{"formula": "MgCu2SiSe4", "sg": "Pmn21", "case": "Cd substituting for Si, 1 in 4", "xc": "MACE-MPA-0 (machine-learned potential)", "ΔE_sub [eV]": 0.60}